Simulation summary

1. monoclinic Ga3AlPAs3(010) surface (Cm), t_film = 4.0 Å: r²SCAN EA 3.6 eV